First-principles data

CaLa$_{2}$Pd (Pnma); vdW-DF3-opt1; calculated VBM–CBM gap: 0.00 eV
Mg$_{4}$Ag$_{3}$In (P4/mmm), Tl dopant on an In site, 1/4 substitution; OFR2; density of electronic states g(E) within roughly 0.4 eV on either side of the Fermi level: 0.274 states/eV per atom
delafossite CuAlO$_{2}$ (R$\bar{3}$m), Re dopant on a Cu site, 1/16 substitution; r²SCAN; substitution energy E$_{sub}$: 3.44 eV
Ta3Nb5 (P4/mmm); GGA-PBEsol; density of electronic states g(E) within roughly 0.4 eV on either side of the Fermi level: 1.380 states/eV per atom
InAlGaP$_{2}$As (C2); r²SCAN; bulk modulus: 77 GPa
TaRh (Pmma), (100) surface, 6.8 Å film; HSE06; work function: 4.71 eV
Na$_{3}$LaCl$_{6}$(10$\bar{1}$0) surface (R$\bar{3}$), 8.1 Å thick layer; HSE12s; calculated direct band gap: 5.892 eV
Sc$_{3}$Co$_{7}$Ga$_{2}$ (C2/m); r²SCAN; density of electronic states g(E) within roughly 0.4 eV on either side of the Fermi level: 0.797 states/eV per atom; spin polarisation near the Fermi level: -46.32 %; largest on-site spin moment: 1.756 μ_B